First-principles data

transition state of the gas-phase reaction Hf(MeCp)2(CH3)2 + SiH(NH2)3 → HfH(MeCp)(CH3)2 + Si(NH2)3(cyclo[C(CH3)CHCHCHCH]), singlet path; second reactant: a molecular model of a hydride on nitride; surface modeled: silicon nitride by ωB97X-D3(BJ) (remark: another of the model's groups binds in the highest saddle, which may lie too low) -> Hf-C distance (breaking bond) 2.77 Å, Hf–C Mayer BO (bond being broken) 0.44, Si-H distance (breaking bond) 1.59 Å, Si–H Mayer BO (bond being broken) 0.57, forming Hf–H bond length 2.12 Å, Mayer bond order of the forming Hf-H bond 0.36